compound; symmetry; system; functional; remark; result
ThAlGa3BaN6; #1; -; hybrid DFT (HSE06); -; theoretical energy band gap 3.3 eV
samarium bismuth telluride (Sm2BiTe); #166; -; DFT (r2SCAN); -; "phonon-limited resistivity at 300 K along the most conductive direction (r2SCAN) 27.17 μΩ cm; ratio of the largest to the smallest principal resistivity calculated with r2SCAN 1.10; ρph(77 K) from Ziman's formula with r2SCAN 6.08 μΩ cm; phonon-limited temperature coefficient of resistivity α (r2SCAN, 300 K) 0.343 % per K; r2SCAN Drude scattering time τ at 300 K 8.9 fs; r2SCAN plasma frequency 4.36 eV"
iron palladium arsenide (Fe3PdAs8); #10; -; r2SCAN+DMFT at 600 K with a fixed double counting, paramagnetic, with an assumed rate for phonons; with mostly assumed scattering; DMFT resistivity at 600 K 263 μΩ cm
LiYGe2Se4; Cm; (010) surface; DFT (r2SCAN); -; surface energy 0.5 J/m2